| Compound | Case | Method | Remark | Result |
|---|---|---|---|---|
| splitting of the germanium–hydrogen bond of GeH2(SiH3)–H (a cluster mimicking SiGe) by the HF2⁻ anion in water | 3 further explicit waters, etchant at 1 mol/L, direct path with no adduct | DLPNO-CCSD(T)/CBS//B3LYP-D4 plus ωB97M-V/SMD solvation | this method missed its lab check | Gibbs energy of the reactant complex relative to the separated reactants (25 °C) 30.4 kJ/mol; Gibbs energy of the transition state relative to the separated reactants (Ge-F forms, Ge-H breaks and H transfer, 25 °C) 147.4 kJ/mol; Gibbs energy of the product complex relative to the separated reactants (25 °C) 31.3 kJ/mol |
| combined attack of H3PO4 and H3O⁺ on a Si(OH)F2-OSiH3 cluster representing SiO2 with Si–O bond rupture in aqueous medium | 3 further explicit waters, etchant at 1 mol/L, its parts already together, associative path | ωB97M-V/SMD//B3LYP-D4 | this method missed its lab check | Gibbs energy of the reactant complex relative to the separated reactants (25 °C) 20.6 kJ/mol; Gibbs energy of the first transition state relative to the separated reactants (Si-O forms, 25 °C) 34.0 kJ/mol; Gibbs energy of the first intermediate relative to the separated reactants (adduct, 25 °C) 26.3 kJ/mol; Gibbs energy of the second transition state relative to the separated reactants (H transfer, 25 °C) 53.5 kJ/mol; Gibbs energy of the second intermediate relative to the separated reactants (adduct, 25 °C) 52.5 kJ/mol; Gibbs energy of the third transition state relative to the separated reactants (Si-O breaks, 25 °C) 55.9 kJ/mol |
| Si–O bond cleavage in Si(OSiH3)F2-OSiH3 (a cluster model of SiO2) by HCl in aqueous solution | 3 further explicit waters, etchant at 1 mol/L, its parts already together, associative path | ωB97M-V/SMD//B3LYP-D4 | this method missed its lab check | Gibbs energy of the reactant complex relative to the separated reactants (25 °C) 22.9 kJ/mol; Gibbs energy of the first transition state relative to the separated reactants (Si-O forms, 25 °C) 59.3 kJ/mol; Gibbs energy of the first intermediate relative to the separated reactants (adduct, 25 °C) 51.6 kJ/mol; Gibbs energy of the second transition state relative to the separated reactants (Si-Cl forms and H transfer, 25 °C) 88.6 kJ/mol; Gibbs energy of the second intermediate relative to the separated reactants (adduct, 25 °C) 75.4 kJ/mol; Gibbs energy of the third transition state relative to the separated reactants (Si-O breaks, 25 °C) 89.6 kJ/mol |
| Si–Si bond breaking by HF attack on Si(OH)3-SiH3 in water (cluster model for Si) | 1 further explicit water, etchant at 1 mol/L, associative path | PBE0-D3(BJ)/SMD//B3LYP-D4 | this method missed its lab check | Gibbs energy of the reactant complex relative to the separated reactants (25 °C) 15.3 kJ/mol; Gibbs energy of the first transition state relative to the separated reactants (Si-F forms and 2 H transfers, 25 °C) 79.6 kJ/mol; Gibbs energy of the intermediate relative to the separated reactants (adduct, 25 °C) 21.8 kJ/mol; Gibbs energy of the second transition state relative to the separated reactants (Si-Si breaks and H transfer, 25 °C) 99.6 kJ/mol; Gibbs energy of the product complex relative to the separated reactants (25 °C) -95.8 kJ/mol |
| Si–O bond scission by the OH⁻ ion in water for the SiH(OH)2–OSiH3 cluster model of hydrogen silsesquioxane (HSQ) | 3 further explicit waters, etchant at 1 mol/L, associative path | ωB97M-V/C-PCM//B3LYP-D4 | this method missed its lab check | Gibbs energy of the reactant complex relative to the separated reactants (25 °C) -16.8 kJ/mol; Gibbs energy of the first transition state relative to the separated reactants (Si-O forms, 25 °C) 26.4 kJ/mol; Gibbs energy of the intermediate relative to the separated reactants (adduct, 25 °C) 0.9 kJ/mol; Gibbs energy of the second transition state relative to the separated reactants (Si-O breaks, 25 °C) 17.0 kJ/mol; Gibbs energy of the product complex relative to the separated reactants (25 °C) -20.4 kJ/mol |
| water-induced splitting of the Si–N linkage of Si(NH2)2F-NHSiH3 (a molecular model of silicon nitride) in aqueous media | 3 further explicit waters, in pure water, associative path | PBE0-D3(BJ)/SMD//B3LYP-D4 | this method missed its lab check | Gibbs energy of the reactant complex relative to the separated reactants (25 °C) 10.8 kJ/mol; Gibbs energy of the first transition state relative to the separated reactants (Si-O forms, 25 °C) 39.8 kJ/mol; Gibbs energy of the first intermediate relative to the separated reactants (adduct, 25 °C) 36.6 kJ/mol; Gibbs energy of the second transition state relative to the separated reactants (3 H transfers, 25 °C) 51.1 kJ/mol; Gibbs energy of the second intermediate relative to the separated reactants (adduct, 25 °C) -26.2 kJ/mol; Gibbs energy of the third transition state relative to the separated reactants (H transfer, 25 °C) 20.4 kJ/mol |
| the aqueous cleavage of the Ge-Si bond of Ge(SiH3)(OH)2-SiH3 (a cluster model of SiGe) by F⁻ | 2 further explicit waters, etchant at 1 mol/L, associative path | DLPNO-CCSD(T)/CBS//B3LYP-D4 plus ωB97M-V/SMD solvation | this method missed its lab check | Gibbs energy of the reactant complex relative to the separated reactants (25 °C) 8.9 kJ/mol; Gibbs energy of the first transition state relative to the separated reactants (Ge-F forms, 25 °C) 36.3 kJ/mol; Gibbs energy of the first intermediate relative to the separated reactants (adduct, 25 °C) 33.1 kJ/mol; Gibbs energy of the second transition state relative to the separated reactants (Ge-Si breaks, 25 °C) 115.0 kJ/mol; Gibbs energy of the second intermediate relative to the separated reactants (with the bond broken and a new group on the center, 25 °C) 107.9 kJ/mol; Gibbs energy of the third transition state relative to the separated reactants (H transfer, 25 °C) 114.3 kJ/mol |
| aqueous cleavage of the Si-O bond of C8H24O4Si4 (SMILES C[Si]1(C)O[Si](C)(C)O[Si:1](C)(C)[O:2][Si](C)(C)O1, between its mapped atoms) by OH⁻ | 3 further explicit waters, etchant at 1 mol/L, associative path | ωB97M-V/SMD//B3LYP-D4 | this method missed its lab check | Gibbs energy of the reactant complex relative to the separated reactants (25 °C) 32.9 kJ/mol; Gibbs energy of the first transition state relative to the separated reactants (Si-O forms, 25 °C) 72.6 kJ/mol; Gibbs energy of the intermediate relative to the separated reactants (adduct, 25 °C) 61.6 kJ/mol; Gibbs energy of the second transition state relative to the separated reactants (Si-O breaks, 25 °C) 83.0 kJ/mol; Gibbs energy of the product complex relative to the separated reactants (25 °C) 16.6 kJ/mol |
| the aqueous cleavage of the Si-N bond of Si(NH2)3-N(CH3)SiH3 (a cluster model of SiCN) by water | 3 further explicit waters, in pure water, associative path | PBE0-D3(BJ)/SMD//B3LYP-D4 | this method missed its lab check | Gibbs energy of the reactant complex relative to the separated reactants (25 °C) -0.1 kJ/mol; Gibbs energy of the first transition state relative to the separated reactants (Si-O forms, 25 °C) 77.2 kJ/mol; Gibbs energy of the first intermediate relative to the separated reactants (adduct, 25 °C) -2.3 kJ/mol; Gibbs energy of the second transition state relative to the separated reactants (H transfer, 25 °C) 19.4 kJ/mol; Gibbs energy of the second intermediate relative to the separated reactants (adduct, 25 °C) 16.4 kJ/mol; Gibbs energy of the third transition state relative to the separated reactants (H transfer, 25 °C) 52.0 kJ/mol |
| aqueous-phase Si-N cleavage by HF + AcOH in Si(NH2)2F-NHSiH3 (SiN cluster model) | 3 further explicit waters, etchant at 1 mol/L, its parts already together, associative path | LC-ωPBE-D3(BJ)/SMD//B3LYP-D4 | this method missed its lab check | Gibbs energy of the reactant complex relative to the separated reactants (25 °C) 4.0 kJ/mol; Gibbs energy of the first intermediate relative to the separated reactants (adduct, 25 °C) -52.5 kJ/mol; Gibbs energy of the second intermediate relative to the separated reactants (adduct, 25 °C) -56.0 kJ/mol; Gibbs energy of the third transition state relative to the separated reactants (Si-O forms, 25 °C) -33.8 kJ/mol; Gibbs energy of the third intermediate relative to the separated reactants (adduct, 25 °C) -78.0 kJ/mol; Gibbs energy of the fourth intermediate relative to the separated reactants (adduct, 25 °C) -85.6 kJ/mol |
| Si–O bond cleavage in Si(OSiH3)F2-OSiH3 (a cluster model of SiO2) by HF in aqueous solution | 4 further explicit waters, etchant at 1 mol/L, associative path | ωB97M-V/SMD//B3LYP-D4 | this method missed its lab check | Gibbs energy of the reactant complex relative to the separated reactants (25 °C) 26.3 kJ/mol; Gibbs energy of the first transition state relative to the separated reactants (Si-F forms, 25 °C) 33.7 kJ/mol; Gibbs energy of the first intermediate relative to the separated reactants (adduct, 25 °C) 15.7 kJ/mol; Gibbs energy of the second transition state relative to the separated reactants (Si-O forms, 25 °C) 42.3 kJ/mol; Gibbs energy of the second intermediate relative to the separated reactants (adduct, 25 °C) 35.6 kJ/mol; Gibbs energy of the third intermediate relative to the separated reactants (adduct, 25 °C) 25.2 kJ/mol |
| breaking of the Al-O bond by aqueous F⁻ in aluminum silicate modeled as the cluster Al(OH)2(H2O)-OSi(OH)3 | 3 further explicit waters, etchant at 1 mol/L, a path on which the metal first binds the new group | LC-ωPBE-D3(BJ)/SMD//B3LYP-D4 | this method missed its lab check; includes the metal's uptake of water; the metal may hold too few waters; forms with a further bridge, which can be much lower, were left out | Gibbs energy of the reactant complex relative to the separated reactants (25 °C) -8.3 kJ/mol; Gibbs energy of the first transition state relative to the separated reactants (Al-F forms, 25 °C) 22.8 kJ/mol; Gibbs energy of the first intermediate relative to the separated reactants (with the bond whole and a new group other than water on the metal, 25 °C) -44.9 kJ/mol; Gibbs energy of the second transition state relative to the separated reactants (2 H transfers, 25 °C) 18.9 kJ/mol; Gibbs energy of the second intermediate relative to the separated reactants (with the bond whole and a new group other than water on the metal, 25 °C) -0.7 kJ/mol; Gibbs energy of the product complex relative to the separated reactants (25 °C) -24.0 kJ/mol |
| aqueous cleavage of the Si-N bond of Si(NH2)2(OH)-NHSiH3 (a cluster model of silicon nitride) by HO2⁻ (keeping its O-O bond) | 3 further explicit waters, etchant at 1 mol/L, associative path | r2SCAN-D4/SMD//B3LYP-D4 | this method missed its lab check | Gibbs energy of the reactant complex relative to the separated reactants (25 °C) -7.4 kJ/mol; Gibbs energy of the first transition state relative to the separated reactants (Si-O forms, 25 °C) 35.5 kJ/mol; Gibbs energy of the first intermediate relative to the separated reactants (adduct, 25 °C) -9.6 kJ/mol; Gibbs energy of the second intermediate relative to the separated reactants (adduct, 25 °C) 19.1 kJ/mol; Gibbs energy of the third transition state relative to the separated reactants (Si-N breaks, 25 °C) 33.0 kJ/mol; Gibbs energy of the product complex relative to the separated reactants (25 °C) -18.5 kJ/mol |
| aqueous cleavage of the Si-N bond of Si(SiH3)(NH2)2-NHSiH3 (a cluster model of silicon-rich nitride) by acid hydrolysis with H3O⁺ | 3 further explicit waters, etchant at 1 mol/L, associative path | ωB97M-V/C-PCM//B3LYP-D4 | this method missed its lab check | Gibbs energy of the reactant complex relative to the separated reactants (25 °C) -17.4 kJ/mol; Gibbs energy of the first transition state relative to the separated reactants (Si-O forms, 25 °C) -3.7 kJ/mol; Gibbs energy of the first intermediate relative to the separated reactants (adduct, 25 °C) -16.3 kJ/mol; Gibbs energy of the second intermediate relative to the separated reactants (adduct, 25 °C) 9.2 kJ/mol; Gibbs energy of the third intermediate relative to the separated reactants (adduct, 25 °C) -46.9 kJ/mol; Gibbs energy of the product complex relative to the separated reactants (25 °C) -99.8 kJ/mol |
| aqueous Si-H hydrolysis of the SiGe model cluster Si(GeH3)(SiH3)(OH)-H by H2O | 3 further explicit waters, in pure water, direct path with no adduct | r2SCAN-D4/SMD//B3LYP-D4 | this method missed its lab check | Gibbs energy of the reactant complex relative to the separated reactants (25 °C) 10.2 kJ/mol; Gibbs energy of the transition state relative to the separated reactants (Si-O forms, Si-H breaks and 3 H transfers, 25 °C) 86.8 kJ/mol; Gibbs energy of the product complex relative to the separated reactants (25 °C) -65.7 kJ/mol |
| Si(CH3)3–CH3 + HF (aqueous Si–C cleavage, low-k organosilicate cluster model) | 3 further explicit waters, etchant at 1 mol/L, direct path with no adduct | LC-ωPBE-D3(BJ)/SMD//B3LYP-D4 | this method missed its lab check | Gibbs energy of the reactant complex relative to the separated reactants (25 °C) 26.5 kJ/mol; Gibbs energy of the first transition state relative to the separated reactants (H transfer, 25 °C) 160.2 kJ/mol; Gibbs energy of the intermediate relative to the separated reactants (with the bond whole, 25 °C) 150.4 kJ/mol; Gibbs energy of the second transition state relative to the separated reactants (Si-F forms and Si-C breaks, 25 °C) 160.5 kJ/mol; Gibbs energy of the product complex relative to the separated reactants (25 °C) -84.3 kJ/mol |